First-principles data

Calculations on MnP-type platinum silicide with PBEsol yield an electronic DOS in a window of about ±0.2 eV centered on the Fermi energy of 0.232 states/eV per atom. Calculations on 1T'-tantalum ditelluride (-1% biaxial strain in the (001) plane) with rev-vdW-DF2 yield an electronic DOS in a window of about ±0.2 eV centered on the Fermi energy of 0.361 states/eV per atom, a strain energy of 1.791 meV atom⁻¹ and an average of the two in-plane principal stresses (tension taken as positive) of -1.125 GPa.